Computed values

TaTiSe4 (P-3m1); r2SCAN+D3(BJ); volume 22 Å³/atom
Zr4SiN5 (R-3m, No. 166); rMS-RPBEl; volume 11 Å³/atom